Simulation summary

Within MACE-MPA-0 (machine-learned potential), the V-In compound V3In in Pm-3n is found to have a lowest optical phonon at the zone centre (negative if imaginary) of 48.61 cm⁻¹.

Within HISS, the Pt-Au-Zn compound PtAu2Zn3 in P4/mmm is found to have a lowest optical phonon at the zone centre (negative if imaginary) of 47.86 cm⁻¹.

Within hybrid DFT (HSE06), BaRu2AsP in I4mm is found to have a lowest optical phonon at the zone centre (negative if imaginary) of 76.75 cm⁻¹.

B20 RuSi (-1% uniaxial deformation along [110]) was studied in hybrid DFT (HSE06), where its lowest optical phonon at the zone centre (negative if imaginary) equals 178.2 cm⁻¹.

the scandium indium sulfide ScInS2 in P63/mmc ((0001) plane strained biaxially by -4.5%) was studied in hybrid DFT (HSE06), where its lowest optical phonon at the zone centre (negative if imaginary) equals 30.33 cm⁻¹.

the copper tin bromide Cu2SnBr6 in R-3 (at 8 GPa) was studied in DFT (LDA), where its lowest optical phonon at the zone centre (negative if imaginary) equals 57.02 cm⁻¹.

Within DFT (PBEsol), Zn5Se4Te in I-4m2 ((100) in-plane biaxial strain of +2%, no out-of-plane cell relaxation) is found to have a lowest optical phonon at the zone centre (negative if imaginary) of 46.82 cm⁻¹.

BaPtF6 in R-3m was studied in DFT (r2SCAN) (remark: doubtful), where its lowest optical phonon at the zone centre (negative if imaginary) equals -52.05 cm⁻¹.

Within hybrid DFT (HSE06), Ge7C in Amm2 is found to have a lowest optical phonon at the zone centre (negative if imaginary) of 58.35 cm⁻¹.

Within DFT (r2SCAN), the barium tin fluoride BaSnF6 in R-3m (+2% uniaxial deformation along [11-20]) is found to have a lowest optical phonon at the zone centre (negative if imaginary) of -47.44 cm⁻¹, a mean electronic relative permittivity of 2.269 and a long-wavelength refractive index (mean over directions) of 1.506.

HfSSe in P3m1 ((0001) in-plane biaxial strain of +2%, no out-of-plane cell relaxation) was studied in rVV10, where its lowest optical phonon at the zone centre (negative if imaginary) equals 13.43 cm⁻¹.

the titanium ruthenium iron germanide TiRuFeGe in F-43m (+3% uniaxial deformation along [001]) was studied in PET-OMat-S (machine-learned potential), where its lowest optical phonon at the zone centre (negative if imaginary) equals 201.0 cm⁻¹.

Within DFT (PBEsol), the Pt-Au-In-Sn compound Pt3AuInSn in P3m1 is found to have a lowest optical phonon at the zone centre (negative if imaginary) of 39.33 cm⁻¹.

CV2 in P-3m1 (+2.4% axial strain along [11-20] at fixed cross-section) was studied in HISS, where its lowest optical phonon at the zone centre (negative if imaginary) equals 126.9 cm⁻¹.

Within HSE06+D3(BJ), Hf2SnSSe5 in P3m1 (+1.6% uniaxial deformation along [11-20]) is found to have a lowest optical phonon at the zone centre (negative if imaginary) of 22.17 cm⁻¹.

TaSi in Pnma was studied in SevenNet-0 (machine-learned potential), where its lowest optical phonon at the zone centre (negative if imaginary) equals 44.17 cm⁻¹.